Computed values

1. CuNi9Si2 (P4/mmm, No. 123): r²SCAN E_form -0.3 eV/atom